1. NaSiO (space group P-3m1): rev-vdW-DF2 calculated Eg 0.00 eV
2. orthorhombic BaTaNbO6 (space group Pmc2_1): PBEsol, of the electrons alone, at long wavelengths refractive index 2.279, Δn 0.264
3. CsBeBr3 (space group P63/mmc): r2SCAN+rVV10 ΔHf -1.54 eV atom⁻¹
4. tetragonal Sr2ZnN2 (space group I4/mmm): hybrid DFT (HSE06) assured m*_DOS,h (HSE06) 2.10 m_0, min[E_CB2(k) − E_CB1(k)] for k near the CBM (HSE06, up to 5 eV) 1.48 eV, larger of the average electron and hole effective masses in HSE06 1.08 m_0, HSE06 contrast between electron and hole directions 28.7
5. orthorhombic K3NbO4 (space group Pmn2_1): DFT (r2SCAN) (remark: without LO-TO splitting) highest Γ-point phonon frequency 814 cm-1
6. hexagonal Ra2SrBr6 (space group P-6): TASK calculated Eg^dir − Eg (TASK) 0.00 eV
7. Ti2WS8 (space group P21/m): Boltzmann equation in r2SCAN+rVV10 mean κ_lat at room temperature obtained by solving the phonon Boltzmann equation with r2SCAN force constants 12.58 W/m-K, relative coherence contribution to the lattice thermal conductivity at room temperature (BTE, r2SCAN) 2 %, mode-averaged phonon linewidth normalized by frequency at room temperature in r2SCAN with van der Waals corrections 2.5 %
8. orthorhombic Rb2SiAs2 (space group Ibam): hybrid DFT (HSE06) calculated minimum direct band gap 2.19 eV